{"formula": "Ga substituting for Hf near the a-HfO₂/a-InGaZnO₄ interface", "case": "0.6 Å into the amorphous HfO2 from interface 2, at a site bonded to 8 O", "xc": "HSE06", "remark": "one site in one model; this method missed its lab check", "isotropic O-17 hyperfine coupling of the atom with the most spin (charge state 0) [MHz]": -74.3}
{"formula": "oxygen interstitial close to the amorphous Al₂O₃/amorphous InGa₃Zn₂O₈ interface", "case": "0.2 Å into the amorphous Al2O3 from interface 1, bonded to 1 Ga + 1 O at charge +1, bonded to 2 Ga + 1 Zn at charge -2", "xc": "HSE06", "remark": "one site in one model; this method missed its lab check", "isotropic O-17 hyperfine coupling of the atom with the most spin (charge state +1) [MHz]": -54.3}
{"formula": "oxygen interstitial close to the amorphous HfO₂/amorphous In₃GaZn₂O₈ interface", "case": "1.0 Å into the amorphous HfO2 from interface 1, bonded to 2 Hf + 1 O + 1 Zn at charge +2, bonded to 1 Hf + 1 In + 1 Zn at charge -2", "xc": "HSE06", "remark": "one site in one model; this method missed its lab check", "isotropic O-17 hyperfine coupling of the atom with the most spin (charge state +1) [MHz]": -52.8}
{"formula": "Zn substituting for Hf near the a-HfO₂/a-InGa₃Zn₂O₈ interface", "case": "2.5 Å into the amorphous HfO2 from interface 2, at a site bonded to 6 O", "xc": "HSE06", "remark": "one site in one model; this method missed its lab check", "isotropic O-17 hyperfine coupling of the atom with the most spin (charge state +1) [MHz]": -50.6}